First-principles data

Q: What does HSE06 give for an O vacancy near the interface of SiO2 on Si3N4 (model 2) (d = 0.6 Å from interface 1 into a-SiO2, local coordination 2 × Si) (remark: one site in one model; this method missed its lab check)?
A: The transition level above valence band of amorphous Si3N4 (+2/0) is 0.73 eV, the transition level below conduction band of amorphous Si3N4 (+2/0) is 3.71 eV, the transition level above valence band of amorphous SiO2 (+2/0) is 3.48 eV, the transition level below conduction band of amorphous SiO2 (+2/0) is 4.00 eV, the transition level above valence band of amorphous Si3N4 (0/-1) is 3.41 eV and the transition level below conduction band of amorphous Si3N4 (0/-1) is 1.03 eV.